First-principles data

crystal  symmetry  case  method  theoretical bandgap energy [eV]
Mg4SnSe5  R-3m, rhombohedral  strained +2.25% in shear between [0001] and [11-20]  PBEsol  0.74
nitrogen dioxide (NO2)  P-1, triclinic  under an applied pressure of 4.5 GPa  DD-r2SCANH  5.95
Sr2Pt3AuGa4  P-4m2, tetragonal  (001) biaxial strain, ε = +2%  HSE06  0.00
Hf2ZrSe3Te3  P3m1, trigonal  -  HSE03  0.00